Calculated properties

K2RuCl4F2 [C2/m]
functional: r2SCAN
splitting between the top valence band and the next same-spin band: 0.56 eV